{"formula": "Ti3Pd4", "sg": "No. 148", "xc": "HISS", "D(E) averaged from about 0.4 eV below to about 0.4 eV above EF [states/eV per atom]": 0.505}
{"formula": "Ti3Rh4Au", "sg": "No. 166", "case": "(10-10) facet, 6.3 Å thick", "xc": "HSE06", "D(E) averaged from about 0.2 eV below to about 0.2 eV above EF [states/eV per atom]": 0.469}
{"formula": "ordered Ta0.25Nb0.75Se2", "sg": "No. 160", "xc": "TM", "calculated E_gap [eV]": 0.00}
{"formula": "scheelite-type CaMoO4", "sg": "I41/a", "case": "Cr substituting for Mo, 1 in 4", "xc": "mBEEF", "remark": "doubtful: it includes the strain energy of another functional's geometry", "ΔE_sub [eV]": 2.22}
{"formula": "Ca3ZnO4", "sg": "No. 65", "case": "neutral Zn-site vacancy, 32 atoms/cell", "xc": "r²SCAN", "mean outward displacement of first-shell atoms from the defect site [angstrom]": 0.240, "largest displacement magnitude among host-lattice atoms [angstrom]": 0.293}
{"formula": "Co2Pt2Ni5", "sg": "No. 12", "xc": "LDA", "magnetic moment per atom [μB/atom]": 0.83}
{"formula": "Ag3TeSeS2F", "sg": "No. 8", "xc": "LDA", "direction-averaged hole mass mh (harmonic mean) [mₑ]": 0.784}
{"formula": "Au8SiGeO8", "sg": "P-4", "xc": "r2SCAN+D3(BJ)", "remark": "doubtful: it includes the strain energy of another functional's geometry", "formation energy from the elements [eV/atom]": -0.60}
{"formula": "Ca3PdGa3Ge2", "sg": "No. 189", "case": "(10-10) facet, 6.0 Å thick", "xc": "r2SCAN+SOC", "D(E) averaged from about 0.2 eV below to about 0.2 eV above EF [states/eV per atom]": 0.808}
{"formula": "SrHN", "sg": "No. 107", "case": "(110) facet, 7.9 Å thick", "xc": "HISS", "E_vac − E_CBM [eV]": 0.97}
{"formula": "TiPt2S2Se4", "sg": "No. 164", "case": "neutral Se-site vacancy (site 2 of 2), 36 atoms/cell", "xc": "optB88-vdW", "D(E) averaged from about 0.4 eV below to about 0.4 eV above EF [states/eV per atom]": 0.406}
{"formula": "Au5In2Sb2", "sg": "No. 164", "case": "(11-20) facet, 4.1 Å thick", "xc": "r²SCAN", "specific surface energy [J/m²]": 0.54}
{"formula": "RuPtP", "case": "(110)-oriented film, roughly 8 Å in thickness, outermost Pt sites occupied by Au", "xc": "HISS+SOC", "vacuum work function [eV]": 4.73}
{"formula": "InGaCrAlO6", "sg": "No. 146", "xc": "OFR2", "average volume per atom [Å³ per atom]": 10.0}
{"formula": "BiAlO3", "sg": "P4mm", "case": "Sb substituting for Bi, 1 in 8", "xc": "rVV10", "remark": "doubtful: it includes the strain energy of another functional's geometry", "ΔE_sub [eV]": 0.19}
{"formula": "ScHfCo2", "sg": "No. 123", "xc": "HISS", "calculated E_gap [eV]": 0.00}
{"formula": "ScZr5Zn4", "sg": "No. 123", "xc": "PBEsol", "formation energy from the elements [eV/atom]": -0.21}
{"formula": "WPd5Pt3", "sg": "No. 44", "xc": "PET-OMAD-S (machine-learned potential)", "formation energy from the elements [eV/atom]": -0.20}
{"formula": "V6Ge2P", "sg": "No. 157", "case": "neutral O at an interstitial site, 27 atoms/cell", "xc": "MS0", "D(E) averaged from about 0.4 eV below to about 0.4 eV above EF [states/eV per atom]": 0.700}
{"formula": "LaScI2Br2", "sg": "Pm", "xc": "r2SCAN+D3(BJ)-ATM", "average volume per atom [Å³ per atom]": 34.0}
{"formula": "K4ZnSb2", "sg": "No. 166", "case": "Ga atom occupying a Zn lattice site, sublattice concentration 1/4", "xc": "r2SCAN0", "remark": "doubtful: differences from other cells or methods may come from unequal k-meshes, smearings or other settings", "calculated widest band gap in the vicinity of the Fermi level [eV]": 1.276}
{"formula": "D019 Mg3Y", "case": "neutral Mg-site vacancy, 24 atoms/cell", "xc": "r²SCAN", "D(E) averaged from about 0.4 eV below to about 0.4 eV above EF [states/eV per atom]": 0.746}
{"formula": "Mg2LaAs2", "case": "(10-11)-oriented film, ca. 10 Å thick, in the ordered crystal's own setting, outermost As sites occupied by Sb", "xc": "vdW-DF", "vacuum work function [eV]": 4.33}
{"formula": "Sc3Pd2Zn", "case": "(110)-oriented film, roughly 9 Å in thickness, outermost Pd sites occupied by Au", "xc": "HSE06", "D(E) averaged from about 0.2 eV below to about 0.2 eV above EF [states/eV per atom]": 0.632}